Computed values

Task: estimate the r²SCAN+rVV10 result for a Si atom (in Br2Si; bonded to 2 Br, and to Co and Si of the surface) of reacted SiBr4 (split into Br2Si (on Co and Si) and 2 × Br (on Co and Si)) on clean Si-Co-Si trilayer-terminated CoSi2(111) (coverage 0.91 per nm²) (remark: other products may be lower).
Answer: minimum bond distance r_min(Si–Br) 2.22 angstrom, largest bonded Si–Br distance 2.27 angstrom, Si(adsorbate)-Co(surface) bond distance 2.23 angstrom, adsorbate–surface Si–Si bond length 2.37 angstrom and z − z(top heavy atom of the adsorbate-free surface) 1.7 angstrom